Computed values

- FrHPo (Amm2), sulfur dopant on a polonium site (SPo), 1 out of 12: r2SCAN+SOC substitutional energy 0.2 eV